Simulation summary

- H–Si(100)(2×1) with one Si–H bond per dimer atom, surface Si atom (bonded to H and 2 Si, and to O of the adsorbate; 0.1 Å above the adsorbate-free surface's top heavy atom; one of 2 alike) beside reacted N2O (split into N2 (with no bond to the surface) and O (on Si)), surface coverage 0.85 nm⁻²: r²SCAN+rVV10 (remark: other products may be lower) bond length Si-H 1.49 Å, bond length Si-Si 2.35 Å, bond length Si-O (to the adsorbate) 1.66 Å